Relaxed structures from a DFT study of these cases:
- a Si dangling bond (backed by three Si, a centre of the Pb family) with added OH near the interface of SiO2 on Si(110)
- a Si dangling bond (backed by three Si, a centre of the Pb family) near the interface of SiO2 on Si(110)

They can include metastable forms and reference structures, such as a clean host or a free molecule. Learned potentials proposed many of the starting structures, and made any amorphous part.

A periodic cell (H6O74Si152), relaxed in r2SCAN:
232
Lattice="10.8886 0 0 0 11.5491 0 -0.1241 0.8352 31.0585" pbc="T T T"
Si 1.534 4.08 0.529
Si 7.968 6.105 0.641
Si 1.455 0.322 0.651
Si 7.962 2.177 0.652
Si 2.872 6.026 0.688
Si 1.446 7.885 0.659
Si 2.689 9.892 0.725
Si 6.67 0.235 0.832
Si 2.904 2.172 0.773
Si 6.691 4.142 0.842
Si 6.679 8.048 0.849
Si 8.08 9.932 0.805
Si 0.042 4.123 2.434
Si 10.875 0.302 2.521
Si 9.511 2.22 2.462
Si 9.523 6.048 2.456
Si 0.012 7.957 2.554
Si 9.543 9.896 2.626
Si 5.337 0.245 2.736
Si 4.07 6.039 2.705
Si 3.972 9.883 2.711
Si 4.055 2.209 2.788
Si 5.408 4.122 2.774
Si 5.372 8 2.768
Si 1.292 0.284 4.515
Si 8.175 2.2 4.458
Si 1.291 4.131 4.476
Si 8.187 6.043 4.46
Si 1.299 7.962 4.54
Si 6.81 0.269 4.556
Si 2.638 2.208 4.617
Si 6.83 4.125 4.6
Si 2.659 6.045 4.567
Si 6.823 7.97 4.592
Si 2.629 9.898 4.601
Si 8.175 9.897 4.554
Si 9.494 2.196 6.422
Si 10.846 4.126 6.424
Si 9.493 6.05 6.43
Si 5.424 0.276 6.469
Si 10.851 0.276 6.46
Si 4.055 2.203 6.493
Si 5.428 4.124 6.492
Si 4.057 6.044 6.468
Si 5.423 7.97 6.49
Si 10.851 7.968 6.475
Si 4.054 9.899 6.481
Si 9.502 9.898 6.489
Si 1.34 0.273 8.381
Si 6.77 0.274 8.397
Si 2.698 2.2 8.408
Si 8.132 2.198 8.356
Si 1.333 4.123 8.353
Si 6.773 4.123 8.412
Si 2.7 6.046 8.389
Si 8.128 6.051 8.361
Si 1.342 7.971 8.392
Si 6.768 7.973 8.419
Si 2.703 9.897 8.412
Si 8.13 9.897 8.4
Si 4.051 2.197 10.331
Si 9.5 2.195 10.277
Si -0.032 4.125 10.278
Si 5.413 4.123 10.332
Si 4.055 6.049 10.316
Si 9.498 6.052 10.28
Si -0.021 7.972 10.319
Si 5.416 7.974 10.35
Si 4.053 9.896 10.346
Si 9.505 9.893 10.311
Si -0.026 11.819 10.305
Si 5.412 11.821 10.322
Si 2.675 2.196 12.238
Si 8.138 2.192 12.201
Si 1.326 4.13 12.206
Si 6.784 4.124 12.243
Si 2.693 6.051 12.231
Si 8.142 6.053 12.208
Si 8.154 9.894 12.237
Si 1.325 11.813 12.241
Si 6.784 11.809 12.233
Si 1.331 7.975 12.261
Si 6.781 7.982 12.276
Si 2.694 9.898 12.276
Si 4.065 2.18 14.132
Si 9.515 2.189 14.103
Si -0.031 4.121 14.128
Si 4.079 6.066 14.136
Si 9.496 6.057 14.127
Si 5.415 11.818 14.149
Si 5.407 4.11 14.158
Si -0.024 7.973 14.198
Si 5.413 7.992 14.211
Si 4.033 9.901 14.227
Si 9.495 9.889 14.174
Si -0.026 11.813 14.171
Si 8.203 2.196 16.034
Si 1.455 4.102 15.958
Si 8.066 6.05 15.992
Si 2.712 6.062 16.031
Si 2.767 2.161 16.076
Si 6.777 4.092 16.066
Si 8.076 9.903 16.058
Si 1.32 11.845 16.114
Si 6.778 11.85 16.062
Si 1.298 7.964 16.164
Si 6.701 7.987 16.193
Si 2.668 9.895 16.183
Si 9.494 5.937 17.812
Si 9.625 2.324 17.934
Si 0.162 4.188 17.852
Si 4.115 2.178 18.022
Si 5.448 4.108 18.024
Si 4.024 5.984 17.97
Si 10.68 7.956 18.014
Si 9.416 9.954 17.96
Si 5.455 11.794 18.009
Si -0.053 11.816 18.05
Si 5.283 7.936 18.161
Si 3.988 9.972 18.171
O 8.582 2.759 19.141
O 8.585 5.515 19.132
H 3.208 2.182 19.21
O 0.987 4.334 19.289
O 3.074 5.957 19.313
O 6.433 11.707 19.334
O 6.364 4.134 19.406
O 8.53 10.075 19.352
O 0.852 11.602 19.411
O 6.097 7.661 19.589
O 3.126 10.284 19.555
Si 7.951 4.14 19.718
Si 1.891 5.325 20.204
Si 0.276 7.915 20.304
Si 7.434 10.839 20.256
Si 1.762 10.656 20.367
O 1.021 6.551 20.8
O 1.058 9.259 20.768
H 9.838 7.943 20.948
Si 6.106 8.178 21.117
O 6.658 9.699 21.104
O 8.294 4.127 21.272
O 8.103 11.876 21.299
O 2.502 4.486 21.428
O 1.954 11.459 21.745
O 4.617 8.218 21.771
O 6.972 7.199 22.097
O 4.96 3.976 22.337
O 3.114 2.09 22.386
Si 3.365 3.684 22.503
Si 8.733 4.6 22.732
Si 7.713 0.831 22.786
O 6.623 2.014 22.77
O 9.186 6.163 22.805
Si 2.093 0.972 22.955
O 9.975 3.722 23.248
Si 8.094 7.268 23.283
O 0.722 1.694 23.43
Si 6.087 3.41 23.37
Si 4.433 8.334 23.377
O 8.404 8.863 23.454
O 9.045 1.275 23.558
O 7.371 4.373 23.603
O 7.022 11.171 23.572
O 3.181 9.263 23.752
Si 10.222 2.291 23.969
O 2.938 4.083 24.023
O 4.122 6.853 23.977
O 5.801 8.937 24.019
Si 7.213 9.715 24.197
O 2.684 11.759 24.26
O 0.777 10.064 24.636
H 0.35 9.205 24.654
O 5.33 3.256 24.805
O 7.828 6.841 24.846
Si 2.378 10.246 24.761
Si 3.885 3.798 25.315
Si 3.627 6.689 25.515
O 10.132 2.527 25.576
O 2.027 6.969 25.633
O 7.563 9.919 25.762
O 10.309 7.142 25.892
O 9.081 4.878 26.136
O 4.013 5.224 26.082
Si 8.826 6.474 26.073
O 3.204 2.69 26.251
O 4.414 7.831 26.333
O 2.875 9.986 26.288
H 6.629 12.248 26.28
Si 9.477 3.43 26.749
Si 0.822 7.021 26.707
Si 6.753 10.886 26.797
O 5.305 10.252 27.044
Si 4.077 9.235 27.067
O 8.145 2.792 27.427
O 8.168 7.061 27.427
O 1.415 1.279 27.605
O 0.906 5.732 27.65
Si 2.679 2.273 27.71
O 1.003 8.285 27.682
O 10.503 3.565 27.999
O 7.492 10.895 28.233
O 9.884 12.026 28.35
O 3.848 1.521 28.532
O 2.206 3.61 28.506
O 9.677 9.417 28.5
Si 0.823 4.445 28.6
O 3.841 8.782 28.609
O 7.525 4.97 28.749
Si 7.492 3.37 28.796
Si 7.48 6.565 28.794
Si 0.56 12.106 28.766
O 5.936 2.971 28.873
O 5.945 7.094 28.878
Si 0.349 9.159 28.856
O 1.101 10.589 28.934
Si 8.944 10.812 28.884
Si 4.77 7.921 29.621
Si 4.856 2.071 29.663
O 8.324 2.887 30.116
O 0.578 4.863 30.145
O 8.329 7.043 30.102
O 0.671 1.322 30.193
O 0.471 8.474 30.314
H 4.357 10.476 30.406
O 5.708 0.948 30.46
O 3.801 6.935 30.46
O 8.863 10.885 30.494
O 3.53 10.971 30.483
O 5.495 8.995 30.614
O 4.004 2.949 30.721
H 5.609 5.005 30.768

A periodic cell (H6O74Si152, charge +1, net moment 1 μB), relaxed in r2SCAN:
232
Lattice="10.8886 0 0 0 11.5491 0 -0.1241 0.8352 31.0585" pbc="T T T"
Si 1.527 4.086 0.515
Si 7.949 2.176 0.64
Si 7.97 6.104 0.645
Si 1.435 0.328 0.653
Si 2.866 6.036 0.66
Si 1.422 7.887 0.659
Si 2.666 9.89 0.709
Si 6.659 0.233 0.818
Si 2.896 2.173 0.761
Si 6.683 4.148 0.837
Si 8.076 9.931 0.802
Si 6.687 8.045 0.871
Si 0.045 4.123 2.43
Si 10.864 0.312 2.526
Si 9.498 2.233 2.453
Si 9.525 6.046 2.454
Si 0.002 7.962 2.558
Si 9.533 9.908 2.625
Si 5.33 0.242 2.724
Si 4.064 6.047 2.684
Si 3.965 9.884 2.689
Si 4.045 2.213 2.779
Si 5.402 4.121 2.768
Si 5.37 8 2.776
Si 8.166 2.203 4.448
Si 1.284 0.293 4.512
Si 6.797 0.277 4.549
Si 1.287 4.136 4.471
Si 8.183 6.044 4.453
Si 1.294 7.97 4.537
Si 2.637 2.208 4.614
Si 6.818 4.135 4.598
Si 2.657 6.045 4.551
Si 6.814 7.976 4.6
Si 2.628 9.901 4.587
Si 8.168 9.9 4.552
Si 9.483 2.205 6.415
Si 10.842 4.125 6.418
Si 9.485 6.057 6.427
Si 5.419 0.278 6.466
Si 10.845 0.277 6.458
Si 4.047 2.21 6.493
Si 5.422 4.126 6.491
Si 4.046 6.052 6.461
Si 5.417 7.971 6.495
Si 10.846 7.969 6.472
Si 4.044 9.907 6.476
Si 9.492 9.905 6.487
Si 1.328 0.282 8.383
Si 6.76 0.281 8.397
Si 2.692 2.201 8.408
Si 8.127 2.199 8.353
Si 1.321 4.131 8.352
Si 6.764 4.131 8.413
Si 2.692 6.047 8.385
Si 8.125 6.051 8.36
Si 1.33 7.98 8.393
Si 6.758 7.981 8.425
Si 2.696 9.899 8.409
Si 8.125 9.897 8.402
Si 4.04 2.206 10.334
Si 9.488 2.203 10.279
Si -0.038 4.127 10.28
Si 5.407 4.124 10.334
Si 4.043 6.057 10.316
Si 9.487 6.061 10.284
Si -0.028 7.974 10.323
Si 4.041 9.905 10.348
Si 9.493 9.902 10.317
Si -0.033 11.821 10.31
Si 5.406 11.822 10.324
Si 5.408 7.975 10.355
Si 2.669 2.197 12.244
Si 8.129 2.196 12.205
Si 1.316 4.137 12.211
Si 6.771 4.132 12.248
Si 2.686 6.053 12.234
Si 8.133 6.056 12.211
Si 8.145 9.897 12.244
Si 1.314 11.822 12.248
Si 6.771 11.819 12.239
Si 1.319 7.982 12.267
Si 6.769 7.99 12.284
Si 2.686 9.9 12.282
Si 4.053 2.188 14.141
Si 9.504 2.198 14.109
Si -0.04 4.124 14.133
Si 4.068 6.073 14.141
Si 9.483 6.065 14.133
Si 5.398 4.114 14.165
Si -0.034 7.977 14.204
Si 5.404 7.995 14.219
Si 4.021 9.909 14.236
Si 9.483 9.897 14.182
Si -0.035 11.818 14.18
Si 5.406 11.821 14.158
Si 8.194 2.202 16.04
Si 1.442 4.111 15.964
Si 2.702 6.067 16.035
Si 8.056 6.054 15.998
Si 2.756 2.166 16.085
Si 6.765 4.099 16.074
Si 8.067 9.907 16.065
Si 1.308 11.852 16.122
Si 6.768 11.858 16.069
Si 1.285 7.972 16.173
Si 6.691 7.994 16.203
Si 2.657 9.901 16.191
Si 9.483 5.944 17.821
Si 9.614 2.33 17.943
Si 0.153 4.194 17.864
Si 4.103 2.183 18.032
Si 5.435 4.114 18.035
Si 4.011 5.992 17.977
Si 10.67 7.961 18.024
Si 9.407 9.961 17.97
Si 5.445 11.799 18.017
Si -0.062 11.823 18.061
Si 5.272 7.941 18.171
Si 3.977 9.977 18.178
O 8.563 2.766 19.139
O 8.571 5.52 19.135
H 3.192 2.183 19.216
O 0.98 4.341 19.295
O 3.057 5.97 19.313
O 6.425 11.712 19.335
O 6.35 4.143 19.412
O 8.518 10.08 19.357
O 0.848 11.61 19.416
O 6.082 7.666 19.596
O 3.115 10.287 19.559
Si 7.938 4.146 19.728
Si 1.881 5.334 20.215
Si 0.263 7.923 20.318
Si 7.423 10.846 20.265
Si 1.755 10.664 20.377
O 1.007 6.558 20.806
O 1.046 9.268 20.773
H 9.821 7.952 20.95
Si 6.098 8.182 21.126
O 6.645 9.705 21.105
O 8.287 4.128 21.277
O 8.092 11.887 21.3
O 2.5 4.497 21.432
O 4.615 8.219 21.789
O 1.953 11.467 21.75
O 6.973 7.201 22.093
O 4.957 3.986 22.345
O 3.109 2.1 22.39
Si 3.362 3.693 22.511
Si 8.729 4.603 22.738
Si 7.706 0.838 22.791
O 6.614 2.02 22.78
O 9.186 6.165 22.802
Si 2.09 0.982 22.96
O 9.972 3.725 23.25
Si 8.097 7.272 23.278
O 0.717 1.698 23.434
Si 6.082 3.418 23.38
Si 4.441 8.34 23.397
O 8.411 8.867 23.44
O 9.04 1.278 23.559
O 7.368 4.379 23.61
O 7.017 11.172 23.569
O 3.191 9.271 23.773
Si 10.216 2.293 23.97
O 2.932 4.094 24.029
O 4.137 6.865 24.012
O 5.813 8.936 24.037
Si 7.227 9.718 24.193
O 2.681 11.769 24.265
H 0.351 9.207 24.638
O 0.773 10.069 24.631
O 5.323 3.266 24.815
O 7.828 6.85 24.841
Si 2.371 10.257 24.764
Si 3.876 3.804 25.323
Si 3.618 6.691 25.539
O 10.124 2.531 25.578
O 2.018 6.972 25.63
O 7.6 9.929 25.753
O 10.302 7.157 25.902
O 9.08 4.888 26.138
O 3.998 5.224 26.102
Si 8.821 6.483 26.071
H 6.688 0.722 26.275
O 3.189 2.691 26.252
O 2.855 10.001 26.299
O 4.38 7.826 26.396
Si 9.467 3.437 26.746
Si 0.817 7.018 26.707
Si 6.777 10.9 26.773
O 5.308 10.285 26.95
Si 4.084 9.271 27.05
O 8.129 2.806 27.42
O 8.156 7.068 27.423
O 1.404 1.268 27.61
O 0.902 5.721 27.64
Si 2.666 2.267 27.707
O 1.012 8.268 27.703
O 10.488 3.56 28.002
O 7.473 10.872 28.232
O 9.87 12.012 28.348
O 3.836 1.511 28.528
O 2.191 3.598 28.515
O 9.666 9.406 28.493
Si 0.811 4.439 28.594
O 3.888 8.916 28.64
Si 7.473 3.382 28.786
O 7.507 4.982 28.76
Si 7.455 6.577 28.783
O 5.915 7.101 28.842
Si 0.544 12.098 28.766
O 5.917 2.984 28.86
Si 0.332 9.148 28.855
O 1.092 10.577 28.939
Si 8.927 10.798 28.878
Si 4.781 7.949 29.619
Si 4.848 2.071 29.651
H 3.58 10.349 29.756
O 8.304 2.892 30.107
O 0.566 4.865 30.141
O 8.291 7.067 30.099
O 0.649 1.308 30.198
O 0.443 8.471 30.321
O 5.708 0.962 30.45
O 3.75 6.973 30.402
O 8.854 10.87 30.49
O 3.505 10.99 30.476
O 5.526 8.94 30.648
O 3.995 2.946 30.714
H 5.589 5.022 30.771

A periodic cell (H6O74Si152, charge +2), relaxed in r2SCAN:
232
Lattice="10.8886 0 0 0 11.5491 0 -0.1241 0.8352 31.0585" pbc="T T T"
Si 1.524 4.084 0.506
Si 1.433 0.328 0.641
Si 7.953 2.172 0.629
Si 7.971 6.1 0.637
Si 2.87 6.032 0.65
Si 1.416 7.883 0.651
Si 2.667 9.884 0.701
Si 6.657 0.231 0.811
Si 2.902 2.169 0.752
Si 6.681 4.147 0.829
Si 8.08 9.93 0.792
Si 6.686 8.046 0.863
Si 9.497 2.234 2.445
Si 0.049 4.118 2.424
Si 9.523 6.045 2.449
Si 10.868 0.307 2.52
Si 0.003 7.956 2.555
Si 9.531 9.909 2.62
Si 5.332 0.237 2.72
Si 4.063 6.049 2.678
Si 3.961 9.885 2.685
Si 4.044 2.212 2.774
Si 5.405 4.116 2.761
Si 5.373 7.996 2.772
Si 8.168 2.198 4.44
Si 8.185 6.04 4.447
Si 1.282 0.294 4.508
Si 6.795 0.277 4.546
Si 1.287 4.136 4.464
Si 2.66 6.041 4.547
Si 1.293 7.97 4.534
Si 8.17 9.896 4.548
Si 2.64 2.203 4.611
Si 6.817 4.136 4.595
Si 6.813 7.977 4.599
Si 2.63 9.896 4.586
Si 9.48 2.207 6.41
Si 10.845 4.121 6.413
Si 9.484 6.059 6.424
Si 5.421 0.274 6.466
Si 10.846 0.272 6.455
Si 4.046 2.21 6.492
Si 5.425 4.121 6.489
Si 4.045 6.054 6.459
Si 5.419 7.967 6.494
Si 10.848 7.965 6.469
Si 4.044 9.909 6.476
Si 9.491 9.907 6.485
Si 1.325 0.285 8.383
Si 6.76 0.282 8.397
Si 2.693 2.198 8.407
Si 8.131 2.194 8.351
Si 1.319 4.133 8.35
Si 6.763 4.133 8.413
Si 2.693 6.044 8.383
Si 8.128 6.047 8.358
Si 1.327 7.982 8.394
Si 6.757 7.982 8.426
Si 2.697 9.896 8.409
Si 8.128 9.893 8.402
Si 4.039 2.208 10.335
Si 9.487 2.206 10.28
Si -0.036 4.123 10.28
Si 5.409 4.121 10.335
Si 4.041 6.059 10.317
Si 9.486 6.063 10.286
Si -0.027 7.971 10.325
Si 9.49 9.905 10.321
Si -0.031 11.818 10.313
Si 5.408 11.818 10.326
Si 5.41 7.972 10.356
Si 4.038 9.907 10.352
Si 2.672 2.193 12.248
Si 8.13 2.194 12.207
Si 1.315 4.139 12.212
Si 2.687 6.051 12.235
Si 8.132 6.053 12.211
Si 8.144 9.895 12.249
Si 6.768 11.823 12.244
Si 6.769 4.135 12.252
Si 1.317 7.985 12.271
Si 6.766 7.994 12.288
Si 2.688 9.896 12.287
Si 1.312 11.824 12.253
Si 4.05 2.192 14.148
Si 9.5 2.201 14.113
Si -0.039 4.122 14.135
Si 4.066 6.075 14.144
Si 9.48 6.068 14.136
Si 5.399 4.112 14.17
Si -0.033 7.974 14.208
Si 5.406 7.993 14.224
Si 4.018 9.91 14.245
Si 9.481 9.9 14.189
Si -0.035 11.817 14.186
Si 5.406 11.818 14.166
Si 8.194 2.201 16.045
Si 1.438 4.115 15.969
Si 2.702 6.067 16.039
Si 8.055 6.051 15.998
Si 2.755 2.165 16.094
Si 6.76 4.1 16.082
Si 8.068 9.904 16.072
Si 1.305 11.854 16.129
Si 6.766 11.86 16.077
Si 1.281 7.974 16.181
Si 6.689 7.996 16.209
Si 2.656 9.9 16.198
Si 9.479 5.948 17.827
Si 0.152 4.194 17.874
Si 4.098 2.183 18.042
Si 9.61 2.332 17.952
Si 5.431 4.114 18.047
Si 4.006 5.995 17.985
Si 10.67 7.959 18.031
Si 9.405 9.963 17.981
Si 5.445 11.799 18.026
Si -0.062 11.823 18.071
Si 5.273 7.941 18.179
Si 3.975 9.977 18.187
O 8.552 2.769 19.137
O 8.563 5.521 19.132
H 3.184 2.175 19.223
O 0.978 4.346 19.299
O 3.047 5.978 19.313
O 6.429 11.715 19.336
O 6.346 4.148 19.421
O 8.514 10.078 19.361
O 0.851 11.612 19.42
O 6.085 7.669 19.598
O 3.111 10.283 19.562
Si 7.934 4.149 19.736
Si 1.88 5.337 20.225
Si 0.259 7.925 20.332
Si 7.423 10.848 20.274
Si 1.754 10.665 20.386
O 1.002 6.559 20.813
O 1.04 9.271 20.777
H 9.812 7.953 20.952
Si 6.097 8.182 21.132
O 6.639 9.707 21.106
O 8.297 4.132 21.279
O 8.096 11.889 21.302
O 2.507 4.5 21.433
O 4.612 8.216 21.787
O 1.959 11.47 21.754
O 6.975 7.202 22.093
O 4.963 3.99 22.346
O 3.115 2.103 22.387
Si 3.368 3.696 22.515
Si 8.736 4.607 22.743
Si 7.71 0.842 22.795
O 6.621 2.025 22.778
O 9.19 6.17 22.802
Si 2.097 0.987 22.964
O 9.979 3.729 23.252
Si 8.098 7.275 23.28
O 0.724 1.702 23.432
Si 6.087 3.421 23.382
Si 4.438 8.341 23.397
O 8.409 8.87 23.44
O 9.046 1.28 23.559
O 7.373 4.382 23.611
O 7.019 11.175 23.569
O 3.187 9.27 23.77
Si 10.223 2.295 23.969
O 2.937 4.095 24.031
O 4.139 6.865 24.011
O 5.811 8.939 24.031
Si 7.225 9.721 24.193
O 2.689 11.772 24.267
H 0.345 9.22 24.624
O 0.771 10.08 24.626
O 5.329 3.268 24.817
O 7.828 6.851 24.842
Si 2.37 10.26 24.76
Si 3.882 3.806 25.325
Si 3.622 6.691 25.539
O 10.132 2.531 25.578
O 2.022 6.972 25.63
O 7.593 9.929 25.754
O 10.305 7.155 25.899
O 9.082 4.888 26.137
O 4.004 5.226 26.105
Si 8.824 6.483 26.067
H 6.686 0.727 26.274
O 3.195 2.693 26.254
O 2.85 10.001 26.297
O 4.384 7.829 26.395
Si 9.47 3.436 26.74
Si 0.819 7.017 26.703
Si 6.771 10.904 26.77
Si 4.082 9.274 27.045
O 5.302 10.292 26.956
O 8.13 2.805 27.414
O 8.16 7.067 27.421
O 1.406 1.263 27.605
O 0.904 5.72 27.639
Si 2.667 2.265 27.703
O 1.011 8.266 27.702
O 10.486 3.558 28.002
O 7.469 10.875 28.232
O 9.87 12.01 28.339
O 3.832 1.505 28.53
O 2.19 3.591 28.519
O 9.662 9.404 28.495
Si 0.812 4.435 28.587
O 3.884 8.918 28.637
Si 7.475 3.381 28.776
O 7.505 4.982 28.766
Si 7.455 6.577 28.775
O 5.916 7.101 28.837
Si 0.329 9.145 28.85
Si 0.543 12.094 28.756
O 5.92 2.979 28.856
O 1.09 10.574 28.944
Si 8.925 10.799 28.869
Si 4.85 2.067 29.643
Si 4.779 7.95 29.607
H 3.566 10.357 29.74
O 8.306 2.891 30.101
O 0.564 4.86 30.138
O 8.288 7.069 30.096
O 0.646 1.304 30.193
O 0.44 8.464 30.319
O 5.708 0.957 30.447
O 3.75 6.973 30.397
O 8.856 10.879 30.485
O 3.517 10.979 30.481
O 5.525 8.934 30.646
O 4.004 2.944 30.714
H 5.586 5.016 30.766

A periodic cell (H6O74Si152), relaxed in r2SCAN:
232
Lattice="10.8886 0 0 0 11.5491 0 -0.1241 0.8352 31.0585" pbc="T T T"
Si 1.526 4.107 0.534
Si 1.478 0.335 0.643
Si 7.953 2.166 0.649
Si 7.983 6.092 0.647
Si 2.869 6.054 0.692
Si 1.423 7.899 0.673
Si 2.688 9.885 0.718
Si 2.901 2.208 0.781
Si 6.693 4.141 0.845
Si 6.701 8.035 0.838
Si 8.075 9.936 0.807
Si 6.648 0.23 0.859
Si 0.038 4.123 2.441
Si 0 0.31 2.517
Si 9.505 2.215 2.464
Si 9.526 6.044 2.465
Si -0.003 7.962 2.564
Si 9.542 9.912 2.626
Si 4.067 6.048 2.709
Si 3.976 9.887 2.703
Si 5.333 0.254 2.767
Si 4.052 2.22 2.796
Si 5.407 4.13 2.776
Si 5.377 8.003 2.751
Si 1.293 0.29 4.517
Si 8.175 2.205 4.465
Si 1.29 4.134 4.482
Si 8.184 6.048 4.463
Si 1.298 7.968 4.542
Si 6.813 0.275 4.577
Si 2.638 2.213 4.626
Si 6.828 4.131 4.603
Si 2.656 6.05 4.57
Si 6.821 7.976 4.584
Si 2.63 9.903 4.596
Si 8.176 9.903 4.557
Si 9.495 2.201 6.427
Si 10.846 4.131 6.429
Si 9.492 6.056 6.432
Si 5.422 0.281 6.482
Si 10.852 0.28 6.462
Si 4.056 2.208 6.501
Si 5.428 4.129 6.496
Si 4.056 6.049 6.47
Si 5.424 7.975 6.486
Si 10.852 7.973 6.478
Si 4.054 9.903 6.479
Si 9.502 9.902 6.492
Si 1.341 0.276 8.383
Si 6.771 0.277 8.407
Si 2.697 2.204 8.413
Si 8.132 2.202 8.36
Si 1.333 4.128 8.358
Si 6.774 4.127 8.415
Si 2.701 6.05 8.393
Si 8.129 6.055 8.364
Si 1.342 7.974 8.395
Si 6.768 7.977 8.418
Si 2.704 9.9 8.412
Si 8.13 9.9 8.404
Si 4.052 2.201 10.336
Si 9.501 2.198 10.28
Si -0.032 4.129 10.282
Si 5.414 4.126 10.336
Si 4.056 6.052 10.32
Si 9.498 6.056 10.283
Si -0.02 7.975 10.322
Si 4.054 9.898 10.347
Si 9.506 9.896 10.314
Si -0.026 11.822 10.307
Si 5.413 11.824 10.329
Si 5.417 7.977 10.35
Si 2.676 2.198 12.243
Si 8.139 2.195 12.205
Si 1.327 4.132 12.21
Si 6.785 4.126 12.247
Si 2.695 6.053 12.235
Si 8.143 6.055 12.211
Si 8.155 9.896 12.24
Si 1.326 11.816 12.243
Si 6.785 11.812 12.238
Si 1.332 7.977 12.264
Si 6.783 7.984 12.277
Si 2.695 9.9 12.278
Si 4.067 2.181 14.136
Si 9.518 2.191 14.107
Si -0.029 4.122 14.133
Si 4.08 6.067 14.14
Si 9.498 6.059 14.13
Si 5.409 4.112 14.161
Si -0.022 7.975 14.2
Si 5.414 7.994 14.211
Si 4.035 9.903 14.229
Si 9.497 9.89 14.177
Si -0.025 11.814 14.174
Si 5.416 11.82 14.154
Si 8.205 2.197 16.037
Si 1.457 4.103 15.963
Si 2.714 6.063 16.036
Si 8.069 6.05 15.996
Si 2.769 2.162 16.079
Si 6.78 4.093 16.069
Si 8.077 9.903 16.06
Si 1.323 11.845 16.116
Si 6.78 11.851 16.066
Si 1.3 7.965 16.166
Si 6.703 7.987 16.193
Si 2.671 9.895 16.185
Si 9.497 5.936 17.816
Si 9.629 2.323 17.937
Si 0.166 4.188 17.859
Si 4.117 2.178 18.026
Si 5.451 4.108 18.028
Si 4.026 5.984 17.976
Si 10.682 7.956 18.017
Si 9.419 9.954 17.962
Si 5.457 11.794 18.013
Si -0.051 11.815 18.051
Si 5.287 7.935 18.161
Si 3.992 9.97 18.172
O 8.584 2.758 19.143
O 8.587 5.514 19.135
H 3.21 2.184 19.214
O 0.991 4.332 19.295
O 3.08 5.952 19.322
O 6.435 11.707 19.338
O 6.366 4.133 19.41
O 8.534 10.078 19.355
O 0.855 11.6 19.412
O 6.111 7.662 19.584
O 3.127 10.28 19.555
Si 7.954 4.139 19.721
Si 1.894 5.324 20.213
Si 0.277 7.914 20.306
Si 7.437 10.84 20.26
Si 1.764 10.653 20.367
O 1.023 6.551 20.803
O 1.058 9.258 20.771
H 9.838 7.94 20.948
Si 6.114 8.176 21.113
O 6.663 9.698 21.106
O 8.299 4.124 21.274
O 8.106 11.877 21.303
O 2.501 4.489 21.442
O 1.958 11.456 21.745
O 4.622 8.211 21.758
O 6.98 7.197 22.092
O 4.96 3.976 22.346
O 3.116 2.087 22.382
Si 3.365 3.68 22.512
Si 8.738 4.598 22.734
Si 7.715 0.829 22.791
O 6.623 2.012 22.776
O 9.192 6.161 22.808
Si 2.096 0.969 22.953
O 9.98 3.719 23.25
Si 8.098 7.266 23.284
O 0.724 1.689 23.427
Si 6.091 3.409 23.375
Si 4.431 8.328 23.364
O 8.408 8.86 23.457
O 9.045 1.274 23.566
O 7.375 4.372 23.604
O 7.023 11.167 23.573
O 3.184 9.264 23.735
Si 10.226 2.287 23.97
O 2.937 4.062 24.036
O 4.105 6.845 23.956
O 5.803 8.928 24.004
Si 7.211 9.709 24.195
O 2.689 11.758 24.259
H 0.357 9.201 24.631
O 0.779 10.063 24.621
O 5.339 3.259 24.814
O 7.828 6.837 24.846
Si 2.381 10.241 24.751
Si 3.894 3.797 25.326
Si 3.63 6.694 25.503
O 10.146 2.525 25.578
O 2.033 6.983 25.644
O 7.554 9.914 25.762
O 10.307 7.136 25.891
O 9.079 4.869 26.13
O 4.014 5.231 26.078
Si 8.825 6.467 26.073
O 3.236 2.69 26.281
O 4.441 7.844 26.283
O 2.873 9.973 26.277
H 6.628 12.252 26.252
Si 9.483 3.427 26.747
Si 0.819 7.03 26.71
Si 6.747 10.896 26.786
Si 4.087 9.228 27.047
O 5.295 10.271 27.036
O 8.155 2.777 27.426
O 8.168 7.042 27.431
O 1.41 1.286 27.601
Si 2.67 2.281 27.725
O 0.905 5.739 27.652
O 0.981 8.291 27.69
O 10.499 3.574 28.003
O 7.483 10.925 28.225
O 9.879 12.041 28.351
O 2.197 3.621 28.511
O 9.659 9.432 28.508
O 3.814 1.527 28.588
Si 0.816 4.457 28.606
O 3.851 8.738 28.57
O 7.521 4.946 28.749
Si 7.515 3.349 28.802
Si 7.466 6.544 28.793
Si 0.555 12.115 28.766
O 5.97 2.909 28.9
O 5.925 7.046 28.861
Si 0.331 9.168 28.862
O 1.087 10.596 28.933
Si 8.932 10.832 28.883
Si 4.786 7.931 29.613
Si 4.833 2.102 29.693
O 8.346 2.873 30.123
O 8.318 7.024 30.1
O 0.68 1.334 30.19
O 0.571 4.878 30.15
O 0.45 8.491 30.325
O 3.498 10.716 30.435
O 5.567 0.915 30.537
O 3.809 6.973 30.481
O 8.847 10.915 30.492
H 4.398 11.068 30.468
O 5.597 8.961 30.567
O 4.008 3.028 30.725
H 5.617 5.023 30.767
